When the (11-20) facet of Ru2Co (space group P-6m2) (6.6 Å slab) is calculated with BLYP, the density of states within about 0.2 eV of the Fermi energy is 1.562 states/eV per atom, the near-E_F spin polarization is -17.15 % and the maximum spin magnetic moment on a single atom is 1.694 μB.
We ran LDA on the (110) surface of Rb3TaSe2Po2 (space group Fmm2) (17.0 Å film) and found that its E_vac − E_VBM is 4.8 eV.
We ran PBEsol on NbRuNiAl (space group F-43m) and found that its volume is 14 Å³ per atom.
When the (010) facet of ScZrZn3 (space group Cmcm) (12.7 Å slab) is calculated with HSE06, the calculated energy band gap is 0.0 eV.
When the (10-10) facet of YPtSn (space group P-62m) (6.4 Å slab) is calculated with r2SCAN+SOC, the calculated energy band gap is 0.0 eV.
We ran r2SCAN on CuCoCl3Br (space group P1) and found that its density of states within about 0.4 eV of the Fermi energy is 0.544 states/eV per atom, its near-E_F spin polarization is -74.72 % and its maximum spin magnetic moment on a single atom is 2.648 μB.
We ran vdW-DF3-opt1 on Hf2Zr4FeSn2 (space group Amm2) (remark: doubtful: it includes the strain energy of another functional's geometry) and found that its formation energy referenced to the P-62m phases of Zr6FeSn2 and Hf6FeSn2 is 23.02 meV/atom.
When a sheet of Nb2CSe2 (space group P-3m1) (2 layers) is calculated with HSEsol, the calculated energy band gap is 0.0 eV.
We ran r2SCAN on the (100) surface of Pt2ZnGa2 (space group P4/mbm) (13.9 Å film) and found that its density of states within about 0.2 eV of the Fermi energy is 0.350 states/eV per atom.
When a nanosheet of NbPtS2Te2 is calculated with LDA, the density of states within about 0.4 eV of the Fermi energy is 0.474 states/eV per atom.
We ran PBEsol on the (101) facet of Ti2Cr (space group I4/mmm) (8.7 Å slab) and found that its density of states within about 0.2 eV of the Fermi energy is 1.698 states/eV per atom.
We ran r2SCAN+D3(BJ) on the (11-20) facet of ScInAl (space group P-6m2) (11.6 Å slab) and found that its work function φ is 4.3 eV.
When vanadium at the indium position (4-fold site) in Pt3In7 (space group Im-3m) (1 out of 28) is calculated with HSE12s, the density of states within about 0.4 eV of the Fermi energy is 0.233 states/eV per atom, the near-E_F spin polarization is 2.78 % and the maximum spin magnetic moment on a single atom is 2.768 μB.
We ran r2SCAN+D3(BJ) on a neutral selenium-on-platinum antisite (site 1 of 4) in TiPt4S3Se7 (space group P3m1) (periodic cell with 45 atoms) (remark: doubtful: the average over energy may be far from the value at the Fermi level itself, and can even change the other way) and found that its density of states within about 0.4 eV of the Fermi energy is 0.202 states/eV per atom.
We ran r2SCAN on magnesium at the zinc position in chalcopyrite zinc silicon nitride (1 out of 10) and found that its unit cell dimension a is 4.452 angstrom, its lattice parameter c is 8.281 angstrom, its ⟨d_NN⟩ (dopant site, 4-fold coordination) is 2.057 angstrom and its ΔV_atom/V_atom is 0.307 %.
We ran r2SCAN on Hf2FePtSb2 (space group I-42d) and found that its elastic stiffness c44 is 75.51 GPa, its Poisson's ratio (Voigt–Reuss–Hill average) is 0.287, its longitudinal sound velocity v_l (polycrystalline) is 4.623 km s⁻¹, its transverse acoustic velocity v_T in polycrystalline form is 2.527 km s⁻¹ and its Debye temperature (elastic) is 309.8 K.
We ran HISS on CsHg2GaSe4 (space group I222) and found that its calculated smallest direct gap is 2.751 eV.
When Cl substituting for Se in YAgSSe (space group P21) (1 in 8) is calculated with PBEsol, the unit cell dimension a is 4.150 angstrom, the unit-cell edge length b is 6.532 angstrom, the lattice parameter c is 6.550 angstrom, the ⟨d_NN⟩ (dopant site, 5-fold coordination) is 2.898 angstrom and the ΔV_atom/V_atom is -0.111 %.
When germanium at the platinum position in L12 CrPt3 (space group Pm-3m) (8.33% Ge doping) is calculated with HSEsol (remark: doubtful: the cells may be in different spin or electronic states, so their differences needn't come from the stated change), the density of states within about 0.4 eV of the Fermi energy is 0.586 states/eV per atom, the near-E_F spin polarization is 56.75 %, the net spin magnetization integrated over the cell is 13.08 μB and the maximum spin magnetic moment on a single atom is 3.445 μB.
We ran LDA on the (110) surface of BaSrIn (space group F-43m) (14.4 Å film) and found that its work function φ is 2.9 eV.
We ran r2SCAN on a neutral chlorine-site vacancy in cubic cesium sodium iron chloride (periodic cell with 30 atoms) and found that its net spin magnetization integrated over the cell is 14 μB and its maximum spin magnetic moment on a single atom is 4.017 μB.
When Zn3HgGe2Te8 (space group C2) is calculated with PBEsol, the volume is 30 Å³ per atom.
When sulfur at the arsenic position (site 6 of 8) in InAl3B4As8 (space group Cm) (1 out of 24) is calculated with HISS, the density of states within about 0.4 eV of the Fermi energy is 0.070 states/eV per atom.
We ran r2SCAN on Mg6Pt5Ag (space group P2/m) and found that its smallest interatomic separation is 2.714 angstrom.